Simulation summary

Task: estimate the RPBE//rev-vdW-DF2 result for CCHCH2CCCHCHC* → CCH2CHC* + CCHCHC* on CN-precovered Ru(0001) (2.0 CN/nm²) (supercell area of 1.02 nm²) (remark: not checked against measurements; close to its periodic image, so may depend on the cell's size).
Answer: reaction energy for separately adsorbed reactants and products -0.52 eV

Task: estimate the RPBE//rev-vdW-DF2 result for the elementary step MoO2F2* + * → MoOF2* + O* on Mo(110) (remark: this method puts whole depositions too far uphill).
Answer: reaction energy for separately adsorbed reactants and products -0.38 eV

Task: estimate the rev-vdW-DF2 result for the elementary step (CH3)2NNH2* + * → CH3N(CH2)NH2* + H* on Rh(111) (remark: not checked against measurements).
Answer: reaction energy for separately adsorbed reactants and products -0.27 eV

Task: estimate the RPBE//rev-vdW-DF2 result for the reaction Al(CH3)3Cl* + Cu* → Al(CH3)2Cl* + Cu(CH3)* on Cu(111) (remark: this method puts whole depositions too far uphill).
Answer: reaction energy for separately adsorbed reactants and products -0.54 eV

Task: estimate the optB88-vdW//rev-vdW-DF2 result for the reaction HCl* + O* → OH* + Cl* on Si-terminated C49-TiSi2(021) (axes a < c < b) (remark: not checked against measurements).
Answer: reaction energy for separately adsorbed reactants and products -1.16 eV

Task: estimate the HSE06-D3(BJ)//r2SCAN+rVV10 result for the reaction O-H* + O-Si(SiCl3)Cl2* → (O)2Si(SiCl3)Cl* + HCl (later ligand exchange; following O-H* + Si2Cl6 → O-Si(SiCl3)Cl2* + HCl; the grafted Si is bonded to one O of the surface; SiCl3 = trichlorosilyl) on Si(100)-(2×1) with one OH and one H per dimer, all OH on the same side of the dimer row (1.18 nm² supercell) (remark: not checked against measurements).
Answer: reaction energy to the separated products at the best site found 0.52 eV

Q: What does r2SCAN on r2SCAN+rVV10 geometries give for the reaction Si-N + H2S → Si-SH + H-N of one molecule with one Si-N bond in Si3N4 glass (typical-bond average, N = 3) (remark: the same calculation in r2SCAN+rVV10 missed its lab check on reaction energies; a learned potential made the glass; many such bonds gave no path; at some sites the attacked bond doesn't fully break)?
A: The net reaction energy E_rxn (reference: molecule in vacuum and empty glass matrix, negative values favorable) is 3.41 eV.

Q: What does HSE06-D3(BJ)//r2SCAN+rVV10 give for the reaction Ru(tmm)(CO)3 → Ru(tmm)(CO)2* + CO (Ru(tmm)(CO)3 = tricarbonyl(trimethylenemethane)ruthenium) on dehydrated surface of amorphous SiO2 bearing strained, exposed Si centers and 1.4 free OH groups per square nanometer (surface cell area 1.45 nm²) (remark: not checked against measurements; one patch of a glass that a learned potential made; the slab has a lower form)?
A: The reaction energy before product desorption, relative to the separated reactants is 0.67 eV, the ΔE_rxn (separated reactants → separated products) is 0.85 eV and the product desorption energy is 0.18 eV.

Q: What does r2SCAN+rVV10//rev-vdW-DF2 give for the reaction Al(N(CH3)2)(Cp)* → Al(Cp)* + N(CH3)2* on Al/Sc-terminated Al3Sc(111) (remark: this method puts whole depositions too far uphill)?
A: The reaction energy for separately adsorbed reactants and products is 0.21 eV.

Q: What does RPBE//r2SCAN+rVV10 give for the reaction Hf(NMe2)4 → Hf(NMe2)3* + NMe2* (Hf(NMe2)4 = tetrakis(dimethylamido)hafnium) on pristine (100) surface of TiN (surface cell area 1.16 nm²) (remark: not checked against measurements)?
A: The reaction energy before product desorption, relative to the separated reactants is 1.29 eV.

Q: What does RPBE//rev-vdW-DF2 give for the surface reaction SiH2N(CH3)2_ads → N(CH3)2_ads + SiH2_ads on TaSi2(10-12), Si termination (remark: not checked against measurements)?
A: The reaction energy for separately adsorbed reactants and products is 0.04 eV.